When triclinic Ba2As6O11 (space group No. 1) is calculated with r²SCAN, the elastic stiffness C11 is 104 GPa, the elastic stiffness C12 is 29.2 GPa, the elastic stiffness C13 is 23.8 GPa, the elastic stiffness C22 is 52.8 GPa, the elastic stiffness C23 is 13.7 GPa and the elastic stiffness C33 is 41.0 GPa. We ran r²SCAN+U on monoclinic CsRb2NpCl6 (space group No. 14) and found that its absolute value of the nuclear quadrupole coupling constant of rubidium is 9.54 MHz and its frequency of the uppermost Rb NQR line is 5.07 MHz. When SrPd2P (space group Pnma) is calculated with r²SCAN, the optical absorption per unit volume of a small spherical particle in water between 400 and 700 nm is 15 μm²/μm³ and the optical absorption per unit volume of a small spherical particle in water between 700 and 1350 nm is 7.0 μm²/μm³. We ran r²SCAN on GdHS (space group P-6m2) and found that its E(VB) − E(VB−1) in the spin channel of the valence-band maximum is 1.14 eV. When triclinic CuMnBr6 (space group No. 2) is calculated with HSE, the calculated band-gap energy is 0.25 eV. When Sc6Ag5Ga (space group Cmmm) is calculated with r²SCAN, the cell volume per atom is 19.8 Å³/atom. When weberite Na2MgInF7 is calculated with r²SCAN+SOC, the spin splitting ΔEVB is 0.00 meV, the k-linear spin-splitting coefficient of the valence band is 0.00 eV Å, the conduction-band spin splitting is 0.00 meV and the linear spin-splitting coefficient of the conduction band is 0.00 eV Å. We ran r²SCAN+U+rVV10 on monoclinic FeAl2Br8 (space group No. 12) and found that its Vzz(Fe) is 21.1 ×10²¹ V/m², its Fe quadrupolar asymmetry parameter ηQ is 0.25, its Vzz(Al) is -1.46 ×10²¹ V/m², its Al quadrupolar asymmetry parameter ηQ is 0.30, its absolute value of the nuclear quadrupole coupling constant of aluminum is 5.18 MHz and its frequency of the uppermost Al NQR line is 1.53 MHz. When hexagonal Ti4SnC2Sb (space group No. 187) is calculated with r²SCAN, the Bader volume averaged over Ti sites is 9.8 Å3, the Bader volume averaged over Sn sites is 26.5 Å3, the Bader volume averaged over C sites is 14.1 Å3 and the Bader volume averaged over Sb sites is 25.6 Å3. We ran r²SCAN on orthorhombic Ti3Ir2Cu (space group No. 65) and found that its reflection dip wavelength λ_dip is 470 nm and its R_min at the reflectivity dip is 42 %. When cubic Rb2YOsO6 (space group No. 225) is calculated with r²SCAN, the O 2p electron count per atom (filled states) is 4.9 and the normalized first moment of the occupied O 2p projected density of states about EF is -3.53 eV. When trigonal NaLiReCl6 (space group No. 163) is calculated with r²SCAN, the mean Re spin magnetic moment including the spin polarization it induces is 3 μ_B.